First-principles data

## RbNpVO6 (space group C2)
r2SCAN+U results
magnetic moment: 0.11 μB/atom